Simulation summary

According to r2SCAN+U, MgFeTiO4 (P41) has a net spin moment of 0.57 μB per atom.
According to r2SCAN+U+rVV10, RbAgFeBr5 (C2/c) has a net spin moment of 0.00 μB per atom.
At the r2SCAN+rVV10 level, UOSeBr (R3m) shows a net spin moment of 0.25 μB per atom.
According to r2SCAN, CrAgAu6 (P4/mmm) has a net spin moment of 0.56 μB per atom.
At the r2SCAN+U level, Ra4CeMn3O12 (R-3m) shows a net spin moment of 0.00 μB per atom.
At the r2SCAN level, Zr2Fe3Ni (R-3m) shows a net spin moment of 0.00 μB per atom.
According to r2SCAN, TaFeRhAl (F-43m) has a net spin moment of 0.00 μB per atom.
According to r2SCAN, CrCo2Rh9 (P4/mmm) has a net spin moment of 0.42 μB per atom.